diffusion of the pair of substitutional P and a vacancy on Ni sites along the Σ5 (210)[001] symmetric tilt grain boundary in CsCl-type NiAl by DFT-r2SCAN (remark: not checked against measurements; the defect's lowest form includes an antisite, and might come apart) => segregation energy from the same defect in bulk NiAl (negative if bound) -1.73 eV